Relaxed structures from a DFT study of CH2 adsorbed on Al-terminated NiAl(100)

They can include metastable forms and reference structures, such as a clean host or a free molecule. Learned potentials proposed many of the starting structures, and made any amorphous part.

A slab (Al48CH2Ni36), relaxed in rev-vdW-DF2 with the first 48 atoms held:
87
Lattice="10.3862 0 0 -3.9947 9.5872 0 0 0 25" pbc="T T F"
Al 1.997 0.4 6
Al 5.992 1.198 6
Al -0.399 1.997 6
Al 3.595 2.796 6
Al 7.59 3.595 6
Al 1.198 4.394 6
Al 5.193 5.193 6
Al -1.198 5.992 6
Al 2.796 6.791 6
Al 6.791 7.59 6
Al 0.399 8.389 6
Al 4.394 9.188 6
Ni 0 0 7.44
Ni 3.995 0.799 7.44
Ni 7.989 1.598 7.44
Ni 1.598 2.397 7.44
Ni 5.593 3.196 7.44
Ni -0.799 3.995 7.44
Ni 3.196 4.794 7.44
Ni 7.19 5.593 7.44
Ni 0.799 6.392 7.44
Ni 4.794 7.19 7.44
Ni -1.598 7.989 7.44
Ni 2.397 8.788 7.44
Al 1.997 0.4 8.881
Al 5.992 1.198 8.881
Al -0.399 1.997 8.881
Al 3.595 2.796 8.881
Al 7.59 3.595 8.881
Al 1.198 4.394 8.881
Al 5.193 5.193 8.881
Al -1.198 5.992 8.881
Al 2.796 6.791 8.881
Al 6.791 7.59 8.881
Al 0.399 8.389 8.881
Al 4.394 9.188 8.881
Ni 0 0 10.321
Ni 3.995 0.799 10.321
Ni 7.989 1.598 10.321
Ni 1.598 2.397 10.321
Ni 5.593 3.196 10.321
Ni -0.799 3.995 10.321
Ni 3.196 4.794 10.321
Ni 7.19 5.593 10.321
Ni 0.799 6.392 10.321
Ni 4.794 7.19 10.321
Ni -1.598 7.989 10.321
Ni 2.397 8.788 10.321
Al 1.987 0.445 11.775
Al 6.003 1.153 11.776
Al -0.381 2.026 11.786
Al 3.607 2.786 11.773
Al 7.636 3.603 11.775
Al 1.199 4.394 11.773
Al 5.207 5.187 11.773
Al -1.213 5.999 11.773
Al 2.796 6.791 11.773
Al 6.745 7.582 11.776
Al 0.388 8.399 11.773
Al 4.376 9.16 11.786
Ni 10.352 0.023 13.22
Ni 8.024 1.576 13.22
Ni 5.694 3.129 13.192
Ni 3.193 4.795 13.173
Ni 0.801 6.39 13.172
Ni -1.699 8.057 13.191
Ni 3.995 0.799 13.28
Ni 7.19 5.593 13.28
Ni 1.624 2.51 13.353
Ni -0.704 4.063 13.353
Ni 4.698 7.122 13.354
Ni 2.37 8.674 13.354
Al 1.966 0.445 14.605
Al 6.024 1.152 14.605
Al -0.396 2.002 14.63
Al 3.685 2.826 14.595
Al 7.644 3.584 14.605
Al 5.2 5.099 14.595
Al -1.206 6.086 14.595
Al 6.737 7.602 14.605
Al 0.31 8.359 14.595
Al 4.391 9.184 14.63
Al 1.246 4.466 14.807
Al 2.748 6.719 14.808
C 1.995 5.593 16.289
H 2.748 5.091 16.919
H 1.242 6.095 16.919
